First-principles data

1. rhombohedral TiWC in R3m: r²SCAN+rVV10 density of states within about 0.2 eV of the Fermi energy 0.658 states/eV per atom, average Fermi velocity 2.655 10⁵ m/s
2. ZrPt2Si2 in I4/mmm: r²SCAN density of states within about 0.2 eV of the Fermi energy 0.622 states/eV per atom
3. fluorite-type PtAl2 in Fm-3m: GGA-PBE density of states within about 0.2 eV of the Fermi energy 0.397 states/eV per atom, average Fermi velocity 9.954 10⁵ m/s
4. ZrTaB2 in P4/mmm: GGA-PBE density of states within about 0.2 eV of the Fermi energy 0.323 states/eV per atom, average Fermi velocity 7.594 10⁵ m/s
5. CrB-type NbB in Cmcm: GGA-PBE density of states within about 0.2 eV of the Fermi energy 0.237 states/eV per atom, average Fermi velocity 5.887 10⁵ m/s
6. VNbCO in P3m1: AM05 density of states within about 0.2 eV of the Fermi energy 0.495 states/eV per atom, average Fermi velocity 3.043 10⁵ m/s
7. cubic TiNbMoAl in F-43m: GGA-PBE (remark: doubtful) density of states within about 0.2 eV of the Fermi energy 0.378 states/eV per atom
8. Ru2IrNi in P3m1: r²SCAN density of states within about 0.2 eV of the Fermi energy 0.950 states/eV per atom, average Fermi velocity 4.125 10⁵ m/s, intraband plasma frequency ω<sub>p</sub> (isotropic average) 6.842 eV, Drude plasma frequency for light polarized in the basal plane 7.108 eV, Drude plasma energy ħω_p along the c axis 6.278 eV, direction-averaged ρλ 5.991 10⁻¹⁶ Ω m²
9. Hf2Si in I4/mcm, on the lattice of Hf2Ge: GGA-PBEsol density of states within about 0.2 eV of the Fermi energy 0.442 states/eV per atom, intraband plasma frequency ω<sub>p</sub> (isotropic average) 3.616 eV, Drude plasma frequency for light polarized in the basal plane 2.815 eV, Drude plasma energy ħω_p along the c axis 4.837 eV, direction-averaged ρλ 18.15 10⁻¹⁶ Ω m², (ρλ)_ab 27.46 10⁻¹⁶ Ω m²
10. AlB2-type YB2 in P6/mmm: GGA-PBEsol density of states within about 0.2 eV of the Fermi energy 0.330 states/eV per atom, average Fermi velocity 6.015 10⁵ m/s, intraband plasma frequency ω<sub>p</sub> (isotropic average) 5.275 eV, Drude plasma frequency for light polarized in the basal plane 5.492 eV, Drude plasma energy ħω_p along the c axis 4.811 eV, direction-averaged ρλ 11.23 10⁻¹⁶ Ω m²
11. hcp lanthanum in P6<sub>3</sub>/mmc: r²SCAN+rVV10 (remark: doubtful) density of states within about 0.2 eV of the Fermi energy 1.844 states/eV per atom
12. CsCl-type YZn, uniaxial strain ∥ [001]: +3%, transverse dimensions constant: r²SCAN density of states within about 0.2 eV of the Fermi energy 0.901 states/eV per atom, average Fermi velocity 3.794 10⁵ m/s, intraband plasma frequency ω<sub>p</sub> (isotropic average) 4.400 eV, Drude plasma frequency for light polarized in the basal plane 4.319 eV, Drude plasma energy ħω_p along the c axis 4.559 eV, direction-averaged ρλ 12.12 10⁻¹⁶ Ω m²
13. hcp hafnium: vdW-DF-cx density of states within about 0.2 eV of the Fermi energy 0.785 states/eV per atom, intraband plasma frequency ω<sub>p</sub> (isotropic average) 4.242 eV, Drude plasma frequency for light polarized in the basal plane 4.154 eV, Drude plasma energy ħω_p along the c axis 4.413 eV, direction-averaged ρλ 13.71 10⁻¹⁶ Ω m², (ρλ)_ab 15.25 10⁻¹⁶ Ω m²
14. WC-type tantalum nitride, uniaxial [0001] strain of +4.5%: GGA-PBE density of states within about 0.2 eV of the Fermi energy 0.034 states/eV per atom, strain energy E<sub>s</sub> 47.87 meV/atom, uniaxial stress (tension positive) 30.55 GPa
15. CsCl-type ScCu: SCAN density of states within about 0.2 eV of the Fermi energy 0.631 states/eV per atom, average Fermi velocity 5.369 10⁵ m/s
16. L21 TiNi<sub>2</sub>Sn, at 2 gigapascals: LDA density of states within about 0.2 eV of the Fermi energy 0.617 states/eV per atom, average Fermi velocity 3.227 10⁵ m/s
17. Nb2VCN2 in P-6m2: PBEsol+SOC density of states within about 0.2 eV of the Fermi energy 0.414 states/eV per atom
18. hexagonal CdPd in P-6m2: r²SCAN density of states within about 0.2 eV of the Fermi energy 0.364 states/eV per atom, average Fermi velocity 8.650 10⁵ m/s, intraband plasma frequency ω<sub>p</sub> (isotropic average) 6.807 eV, Drude plasma frequency for light polarized in the basal plane 6.519 eV, Drude plasma energy ħω_p along the c axis 7.347 eV, direction-averaged ρλ 10.26 10⁻¹⁶ Ω m²
19. HfNbC2 in I41/amd: LDA density of states within about 0.2 eV of the Fermi energy 0.268 states/eV per atom
20. ScAg2 in I4/mmm: LDA density of states within about 0.2 eV of the Fermi energy 0.381 states/eV per atom, average Fermi velocity 5.260 10⁵ m/s
21. orthorhombic Ti<sub>2</sub>NbTaN<sub>4</sub> in Cmmm: GGA-PBEsol density of states within about 0.2 eV of the Fermi energy 0.415 states/eV per atom, G<sub>VRH</sub> 183.7 GPa, VRH-averaged elastic modulus E 463.4 GPa, Poisson's ratio (Hill) 0.261, longitudinal sound velocity v<sub>l</sub> (polycrystalline) 7.998 km/s, polycrystalline shear wave velocity 4.549 km/s
22. CsCl-type MgPd in Pm-3m, +2% (001) biaxial strain, out-of-plane dimension fixed: RPBE density of states within about 0.2 eV of the Fermi energy 0.426 states/eV per atom, intraband plasma frequency ω<sub>p</sub> (isotropic average) 7.347 eV, Drude plasma frequency for light polarized in the basal plane 7.523 eV, Drude plasma energy ħω_p along the c axis 6.984 eV, direction-averaged ρλ 8.551 10⁻¹⁶ Ω m², (ρλ)_ab 8.440 10⁻¹⁶ Ω m²
23. trigonal WSiC<sub>2</sub> in P3m1, in the unit cell of WAlC<sub>2</sub>: revTPSS density of states within about 0.2 eV of the Fermi energy 0.339 states/eV per atom, average Fermi velocity 3.774 10⁵ m/s
24. cubic lanthanum hexaboride (LaB<sub>6</sub>) in Pm-3m, -2.4% (001) biaxial strain, out-of-plane dimension fixed: WC density of states within about 0.2 eV of the Fermi energy 0.122 states/eV per atom